## Pu₂LiN₃ (space group No. 71)
DFT (r2SCAN) results
zz component of the Li electric-field-gradient tensor in its principal axis system: -0.32 ×10²¹ V/m²
Li quadrupolar asymmetry parameter ηQ: 0.29
magnitude of the Li quadrupole coupling constant: 0.314 MHz
highest zero-field quadrupole resonance frequency of the Li nuclei: 0.159 MHz

## Ba2AuGa4Al3 (space group P-4m2)
DFT (r2SCAN) results
zz component of the Au electric-field-gradient tensor in its principal axis system: -5.52 ×10²¹ V/m²
Au quadrupolar asymmetry parameter ηQ: 0.00

## Ir₂Mn₂Ti₂GeSi (space group No. 115)
DFT (r2SCAN) results
zz component of the Si electric-field-gradient tensor in its principal axis system: -0.057 ×10²¹ V/m²

## Au₂Ba₅ (space group No. 15)
DFT (r2SCAN) results
zz component of the Au electric-field-gradient tensor in its principal axis system: 16.8 ×10²¹ V/m²
Au quadrupolar asymmetry parameter ηQ: 0.68
magnitude of the Au quadrupole coupling constant: 223 MHz
highest zero-field quadrupole resonance frequency of the Au nuclei: 120 MHz

## IrTc₃ (space group No. 194)
DFT (r2SCAN) results
zz component of the Ir electric-field-gradient tensor in its principal axis system: -5.83 ×10²¹ V/m²
Ir quadrupolar asymmetry parameter ηQ: 0.00

## NbLaSi (space group No. 139)
DFT (r2SCAN) results
zz component of the La electric-field-gradient tensor in its principal axis system: -3.32 ×10²¹ V/m²
La quadrupolar asymmetry parameter ηQ: 0.47
magnitude of the La quadrupole coupling constant: 16.5 MHz
highest zero-field quadrupole resonance frequency of the La nuclei: 3.46 MHz
zz component of the Nb electric-field-gradient tensor in its principal axis system: 4.82 ×10²¹ V/m²
Nb quadrupolar asymmetry parameter ηQ: 0.79

## IrCa (space group No. 194)
DFT (r2SCAN) results
zz component of the Ir electric-field-gradient tensor in its principal axis system: 20.8 ×10²¹ V/m²
Ir quadrupolar asymmetry parameter ηQ: 0.00

## OsTlH₂Br₈ (space group No. 12)
r2SCAN+rVV10 results
zz component of the Os electric-field-gradient tensor in its principal axis system: 3.63 ×10²¹ V/m²
Os quadrupolar asymmetry parameter ηQ: 0.04
magnitude of the Os quadrupole coupling constant: 75.5 MHz
highest zero-field quadrupole resonance frequency of the Os nuclei: 37.8 MHz

## Ir₂LaB₂C (space group No. 139)
DFT (r2SCAN) results
zz component of the Ir electric-field-gradient tensor in its principal axis system: 36.4 ×10²¹ V/m²
Ir quadrupolar asymmetry parameter ηQ: 0.00

## IrMgSc₂ (space group No. 123)
DFT (r2SCAN) results
zz component of the Ir electric-field-gradient tensor in its principal axis system: -7.07 ×10²¹ V/m²
Ir quadrupolar asymmetry parameter ηQ: 0.00
magnitude of the Ir quadrupole coupling constant: 139 MHz
highest zero-field quadrupole resonance frequency of the Ir nuclei: 69.7 MHz

## IrRh₂ScB (space group No. 123)
DFT (r2SCAN) results
zz component of the Ir electric-field-gradient tensor in its principal axis system: -20.7 ×10²¹ V/m²
Ir quadrupolar asymmetry parameter ηQ: 0.00
magnitude of the Ir quadrupole coupling constant: 408 MHz
highest zero-field quadrupole resonance frequency of the Ir nuclei: 204 MHz
zz component of the B electric-field-gradient tensor in its principal axis system: -0.30 ×10²¹ V/m²

## IrMo₃B₃ (space group No. 63)
DFT (r2SCAN) results
zz component of the Ir electric-field-gradient tensor in its principal axis system: -4.65 ×10²¹ V/m²
Ir quadrupolar asymmetry parameter ηQ: 0.55
magnitude of the Ir quadrupole coupling constant: 91.8 MHz
highest zero-field quadrupole resonance frequency of the Ir nuclei: 48.2 MHz

## AuPd₂Mg₆ (space group No. 136)
DFT (r2SCAN) results
zz component of the Au electric-field-gradient tensor in its principal axis system: 11.4 ×10²¹ V/m²
Au quadrupolar asymmetry parameter ηQ: 0.07
magnitude of the Au quadrupole coupling constant: 150 MHz
highest zero-field quadrupole resonance frequency of the Au nuclei: 75.1 MHz

## Pd8Pt2Cu (space group C2/m)
DFT (r2SCAN) results
zz component of the Pt electric-field-gradient tensor in its principal axis system: -2.38 ×10²¹ V/m²
Pt quadrupolar asymmetry parameter ηQ: 0.14

## AlIr₃La₂ (space group No. 166)
DFT (r2SCAN) results
zz component of the Ir electric-field-gradient tensor in its principal axis system: 32.5 ×10²¹ V/m²
Ir quadrupolar asymmetry parameter ηQ: 0.56

## MgAu4Zn2 (space group I4/mmm)
DFT (r2SCAN) results
zz component of the Au electric-field-gradient tensor in its principal axis system: 23.7 ×10²¹ V/m²
Au quadrupolar asymmetry parameter ηQ: 0.83

## ZnIrCsH₆ (space group No. 149)
DFT (r2SCAN) results
zz component of the Ir electric-field-gradient tensor in its principal axis system: 2.67 ×10²¹ V/m²
Ir quadrupolar asymmetry parameter ηQ: 0.00

## IrRh (space group No. 123)
DFT (r2SCAN) results
zz component of the Ir electric-field-gradient tensor in its principal axis system: 1.75 ×10²¹ V/m²
Ir quadrupolar asymmetry parameter ηQ: 0.00
magnitude of the Ir quadrupole coupling constant: 34.5 MHz
highest zero-field quadrupole resonance frequency of the Ir nuclei: 17.2 MHz

## Au₂Gd (space group No. 139)
DFT (r2SCAN) results
zz component of the Au electric-field-gradient tensor in its principal axis system: -9.45 ×10²¹ V/m²
Au quadrupolar asymmetry parameter ηQ: 0.08

## Ga₂PtCo (space group No. 123)
DFT (r2SCAN) results
zz component of the Co electric-field-gradient tensor in its principal axis system: 0.34 ×10²¹ V/m²
magnitude of the Co quadrupole coupling constant: 3.49 MHz
highest zero-field quadrupole resonance frequency of the Co nuclei: 0.747 MHz
zz component of the Pt electric-field-gradient tensor in its principal axis system: -6.04 ×10²¹ V/m²
Pt quadrupolar asymmetry parameter ηQ: 0.00

## CuPt₂Mo (space group No. 123)
DFT (r2SCAN) results
zz component of the Mo electric-field-gradient tensor in its principal axis system: 0.04 ×10²¹ V/m²
zz component of the Pt electric-field-gradient tensor in its principal axis system: 3.48 ×10²¹ V/m²
Pt quadrupolar asymmetry parameter ηQ: 0.00

## Au₄Ag₄Cu (space group No. 139)
DFT (r2SCAN) results
zz component of the Au electric-field-gradient tensor in its principal axis system: 1.67 ×10²¹ V/m²
Au quadrupolar asymmetry parameter ηQ: 0.51
magnitude of the Au quadrupole coupling constant: 22.0 MHz
highest zero-field quadrupole resonance frequency of the Au nuclei: 11.5 MHz

## TbHg3 (space group P63/mmc)
DFT (r2SCAN) results
zz component of the Hg electric-field-gradient tensor in its principal axis system: -13.8 ×10²¹ V/m²
Hg quadrupolar asymmetry parameter ηQ: 0.92
magnitude of the Hg quadrupole coupling constant: 129 MHz
highest zero-field quadrupole resonance frequency of the Hg nuclei: 73.2 MHz

## Y2PdPt (space group P21/m)
DFT (r2SCAN) results
zz component of the Pt electric-field-gradient tensor in its principal axis system: -14.9 ×10²¹ V/m²
Pt quadrupolar asymmetry parameter ηQ: 0.85

## Sn₂IrCa₈ (space group No. 12)
DFT (r2SCAN) results
zz component of the Ir electric-field-gradient tensor in its principal axis system: 6.53 ×10²¹ V/m²
Ir quadrupolar asymmetry parameter ηQ: 0.72
magnitude of the Ir quadrupole coupling constant: 129 MHz
highest zero-field quadrupole resonance frequency of the Ir nuclei: 69.8 MHz

## SnIrBa (space group No. 12)
DFT (r2SCAN) results
zz component of the Ir electric-field-gradient tensor in its principal axis system: 26.4 ×10²¹ V/m²
Ir quadrupolar asymmetry parameter ηQ: 0.30

## PtRhTa₂ (space group No. 123)
DFT (r2SCAN) results
zz component of the Ta electric-field-gradient tensor in its principal axis system: -2.35 ×10²¹ V/m²
Ta quadrupolar asymmetry parameter ηQ: 0.23
magnitude of the Ta quadrupole coupling constant: 180 MHz

## Au₄SrBa₃ (space group No. 229)
DFT (r2SCAN) results
zz component of the Au electric-field-gradient tensor in its principal axis system: -8.56 ×10²¹ V/m²

## anti-Th3P4-type Bi₃La₄
r2SCAN+rVV10 results
zz component of the La electric-field-gradient tensor in its principal axis system: -2.40 ×10²¹ V/m²
La quadrupolar asymmetry parameter ηQ: 0.00
magnitude of the La quadrupole coupling constant: 12.0 MHz
highest zero-field quadrupole resonance frequency of the La nuclei: 2.56 MHz
zz component of the Bi electric-field-gradient tensor in its principal axis system: 15.7 ×10²¹ V/m²
Bi quadrupolar asymmetry parameter ηQ: 0.00

## Co4Pt (space group Imma)
DFT (r2SCAN) results
zz component of the Pt electric-field-gradient tensor in its principal axis system: 4.65 ×10²¹ V/m²
Pt quadrupolar asymmetry parameter ηQ: 0.50

## Al₂Ir₂CoFeV₂ (space group No. 115)
DFT (r2SCAN) results
zz component of the Co electric-field-gradient tensor in its principal axis system: -0.02 ×10²¹ V/m²

## Ga₄PtRh₂Ru (space group No. 166)
DFT (r2SCAN) results
zz component of the Pt electric-field-gradient tensor in its principal axis system: 3.88 ×10²¹ V/m²
Pt quadrupolar asymmetry parameter ηQ: 0.00